Crystal	Space group	System	Method	Result
tetragonal ordered Pb2Si0.5Ge0.5(101)	P4/mmm	12.4-Å-thick slab	PW91	density of states N(E) averaged over approximately E_F ± 0.2 eV 0.530 states/eV per atom
tetragonal Pt3Co2Rh(101)	P4/mmm	5.3-Å-thick slab	PBE	density of states N(E) averaged over approximately E_F ± 0.2 eV 1.439 states/eV per atom; spin polarization around the Fermi energy -31.48 %; maximum local spin moment 2.067 μB
2H-VS2	P63/mmc	-	LDA (VWN)	density of states N(E) averaged over approximately E_F ± 0.2 eV 0.984 states/eV per atom; maximum local spin moment 0.006 μB
orthorhombic ordered PtGe0.5Si0.5(100)	Pmn21	3.7-Å-thick slab	PBEsol	density of states N(E) averaged over approximately E_F ± 0.2 eV 0.543 states/eV per atom